Simulation summary

## Pca2_1 Hf0.5Zr0.5O2:(Y,Sc) with 3.12% Y and 3.12% Sc on the cation sublattice and 1.56% charge-compensating V_O on the O sublattice, stress-free, one quasi-random Hf15Zr15YScO63 cell, lowest unconstrained path found for polarization reversal in 32 formula units
DFT (PBEsol) results
remark: not checked against measurements
polarisation switching barrier: 40.2 meV per formula unit